DFT results

## FeCo10Ni in Pmm2, at 20 GPa
HSEsol results
calculated band-gap energy: 0.0 eV

## BiCsNa₂ in Fm-3m, fixed CsNa₂Sb cell
HSE results
calculated band-gap energy: 0.7 eV

## AuBiO₂ in P2₁/m
rev-vdW-DF2 results
mh* (harmonic average over directions): 0.904 m0
modulus of rigidity (Hill average): 20.53 GPa
aggregate Young's modulus Y (VRH): 55.85 GPa
Hill-averaged Poisson ratio: 0.360

## C₁₈H₁₄N₂O₂Se₂ in P2₁/c
SevenNet-0+D3(BJ) (machine-learned potential) results
cell volume per atom: 10 Å³/atom